r²SCAN run on Ta occupying a Cu site at the coincidence-site-lattice Σ5 (310)[001] symmetric tilt boundary in θ-CuAl2, substituting for Cu 1.6 Å from the boundary plane, one solute atom per 0.91 nm² (remark: not checked against measurements; a lower, rearranged form isn't counted) finished: segregation energy from a substitutional site in bulk CuAl2 (negative if bound) = -0.64 eV